DFT results

We ran DFT (PBEsol) on PdSeS(010) surface [Pca2$_{1}$] (11.7-Å-thick slab) and found that its mean distance to the closest neighbouring atom is 2.267 Å, its slab thickness d between the centres of the outermost atoms is 10.31 Å and its min. internuclear distance is 2.232 Å.